Crystal	Symmetry	Case	Method	Remark	Length of the most stretched Ru–As bond at 10% tensile strain [Å]	Length of the most stretched Ru–As bond at 11.1% tensile strain [Å]	Length of the most stretched Ru–As bond at 12.5% tensile strain [Å]	Length of the most stretched Ru–As bond at 15% tensile strain [Å]
ruthenium (Ru)	P6$_3$/mmc	ordered alloy formed by replacing 1 out of every 16 Ru atoms with As, neutral Ru15As cell of symmetry P-6m2, in tension along [0001], other stresses relaxed	DFT (r2SCAN)	run without spin, though a magnetic state lies lower at the highest stress	2.929	2.969	3.024	3.113